Zn₂GeTe₄ (C2, No. 5) by GW (G0W0 from PBEsol) → calculated band gap 0.7 eV
TiZr₂Hf₂N₅(1 1 0) (I4mm, No. 107), t_film = 9.0 Å by HSE06 hybrid DFT → calculated band gap 0.0 eV
Na₂HOBr(0 1 0) (P2₁/m, No. 11), t_film = 3.7 Å by HSE06 hybrid DFT → calculated band gap 5.0 eV
NiPt₂W(1 0 0) (I4/mmm, No. 139), t_film = 5.7 Å by MGGAC → calculated band gap 0.0 eV
V₂Sc₂O₇(0 1 0) (C2/m, No. 12), t_film = 4.4 Å by HISS (remark: doubtful: the cells may differ in a second way, such as a distortion that only some of them made, so their differences needn't come from the stated change) → calculated band gap 3.4 eV
Zr₃Nb₃GeSi₂ (P6̄2m, No. 189) by HSE06 hybrid DFT → calculated band gap 0.0 eV
CrW₃V₄(1 1 0) (P4/mmm, No. 123), t_film = 8.5 Å by r2SCAN+rVV10 → calculated band gap 0.0 eV
Mn4ZnGaC2 (P-6m2) by BEEF-vdW → calculated band gap 0.0 eV